Simulation summary

Sn3Te4 (space group R-3m)
functional: rev-vdW-DF2
net spin moment: 0.0 Bohr magnetons per atom

Zn3Se2Cl2 (space group P-4m2)
functional: DD-RSH-CAM with spin-orbit coupling
calculated electronic band gap: 4.3 eV

Rh2NiY3(1 1 3) slab (space group Cmcm), spin-unpolarized
functional: r2SCAN
WF: 3.5 eV

Pb4In4Ca (space group I4/mmm)
functional: r2SCAN
E_form: -0.1 eV per atom

Bi3Ni2MnO15P3 (space group P-1), temperature: 300, mass of: Bi, mass: 55.0
functional: Boltzmann equation in r2SCAN+U, with Bi's mass set to 55
remark: without scattering by spins
r2SCAN+U phonon thermal conductivity in the b direction at 300 K from the Boltzmann transport equation with one element's atomic mass changed: 3.54 W/(m·K)
phonon thermal conductivity in the c direction at 300 K from the BTE with r2SCAN+U force constants and an artificial mass for one element: 3.80 W/(m·K)

LiNbO3-type zinc metastannate (space group R3c)
functional: evGW0
calculated electronic band gap: 3.9 eV
experiment: band gap = 3.4 eV

VFeMg30O32 (space group P4/mmm)
functional: Boltzmann equation in r2SCAN+U
mean relative phonon linewidth at 300 K (BTE, r2SCAN+U): 0.81 %

scheelite-type PbWO4 (space group I41/a)
functional: r2SCAN
high-frequency dielectric constant ε∞: 4.57
lowest optical phonon frequency ω_opt(Γ): 59 cm^-1
highest zone-centre vibrational frequency including the LO shift: 914 cm^-1
average polar-mode frequency ⟨ω⟩: 75 cm^-1
experiment: electronic permittivity = 4.3 (single crystal, in the basal plane, 293 K, infrared reflectivity oscillator fit)

BiHf (space group P4/nmm)
functional: r2SCAN+D4
volume: 27 Å³ per atom

Zr4O9 (space group P1)
functional: r2SCAN
net spin moment: 0.0 Bohr magnetons per atom

ZrMgSb (space group I4/mmm)
functional: the Boltzmann equation for a metal (r2SCAN, scaled by Ziman's formula, with PBEsol's spin-orbit correction)
electrical resistivity due to phonon scattering at 77 K in the Ziman approximation, using r2SCAN with any correction for spin-orbit interaction: 3.00 uOhm cm

HfSc3N3 (space group I-43m)
functional: r2SCAN
E_form: -1.8 eV per atom